Simulation summary

r2SCAN meta-GGA run on amorphous Ga-Zn-O with Ga:Zn = 2:1, H atom (neighbours Ga at 1.60 Å (which has 3 O); nearest O at 2.49 and 2.57 Å) at an O vacancy holding one H (charge +1; as H on metal; the missing O was bonded to 2 Ga and 2 Zn; nearest metals Ga at 1.7 Å, Ga at 2.2 Å, Zn at 2.5 Å, Zn at 2.5 Å and Zn at 2.9 Å) (remark: such values missed their lab check, which had only other elements; a learned potential made the glass) finished: quadrupole coupling C_Q of ²H = 0.063 MHz, field-gradient asymmetry η = 0.13